Calculated properties

Pd(111) (clean surface), Cl atom (bonded to 3 Pd of the surface; one of 2 alike) of reacted Si2Cl6 (split into Cl3Si (on Pd), 2 × Cl (on Pd) and ClSi (on Pd)), coverage = 0.95/nm2 by r²SCAN+rVV10 (remark: other products may be lower) → minimum adsorbate–substrate bond length d(Cl–Pd) 2.42 Å, d_max(Cl–Pd) to the surface 2.53 Å, Δz above the uppermost heavy atom of the adsorbate-free surface 1.9 Å